Calculated properties

Q: What does VASP (PBEsol with hybrid band edges) give for GaSe, doped with 10^17.6 cm⁻³ Zn, grown at 900 °C with anion share 1?
A: The log10 of the holes per cm³ is 15.45 and the supersaturation is -0.203 eV.